Calculated properties

hybrid DFT (HSE06) gives LiZnInN₂ (space group I2₁2₁2₁, no. 24) a theoretical least direct gap of 1.06 eV, a theoretical band gap with spin-orbit coupling of 1.06 eV, a density of 5.96 g/cm³ and an energy above competing phases of 90 meV/atom.
In experiments on LaCoO3 (R-3c), the band gap is 0.3 eV. hybrid DFT (HSE06) gives rhombohedral perovskite LaCoO₃ a theoretical band gap of 2.64 eV.
DFT (r2SCAN) predicts that the (130) surface of Ir2Pt6BeSi3 (space group Cmmm) has a surface energy of 2.28 J/m².
DFT (r2SCAN) gives MnTiS2 (space group P-6m2) a magnetic moment of 0.00 μB per atom.
hybrid DFT (HSE06) predicts that BaGe2O5 (space group Cmce) has a theoretical band gap of 3.91 eV.
DFT-PBEsol predicts that LaInTe (space group P4/nmm, no. 129) has a bulk modulus of 53 GPa.
rev-vdW-DF2 predicts that InTaS₂ (space group P6₃/mmc, no. 194) has a volume of 20.1 Å³ per atom.
Boltzmann equation in r2SCAN+rVV10 predicts that Ag3Sn5P6 (space group I-43m) (temperature: 300) has a mean width of the phonons, as a share of their frequency, at 300 K by the Boltzmann equation in r2SCAN of 4.52 %.
linear response in r2SCAN gives L12 MgAl₃ an electron-phonon coupling λ of 0.39.
r2SCAN+rVV10, from the optical spectrum gives K₃C₄S (space group P-3m1, no. 164) a plasma energy of the free electrons of 2.51 eV.
DFT (r2SCAN) predicts that MgP4 (space group P21/c) has a magnetic moment of 0.00 μB per atom.
r2SCAN+rVV10 gives Nb₂Se₉ (space group P-1, no. 2) a magnetic moment of 0.00 μB per atom.
DFT-PBEsol predicts that BaGa₃AlThN₆ (space group P1, no. 1) (remark: without LO-TO splitting) has a highest zone-center phonon of 802 cm⁻¹.
DFT (r2SCAN) predicts that Mg4Cu4Sn3Ge (space group P-43m) has a least plasma energy over polarisations of 6.57 eV, a ratio of the second-greatest to the greatest of the three principal plasma energies of 1, a share of sunlight that a flat surface absorbs of 31 %, a transmittance of daylight through a film 10 nm thick of 73 %, a plasmonic quality −ε1/ε2 at 633 nm of 1.49 and a reflectance at 633 nm of 61 %.
DFT (r2SCAN) predicts that the inverse Heusler Fe₂CoGa (1 1 1) surface has a surface energy of 2.19 J/m².
DFT (r2SCAN) predicts that the MgGa₄Al₇Nb₃O₂₄ (1 0 -1) surface (space group Cm, no. 8) has a surface energy of 1.29 J/m².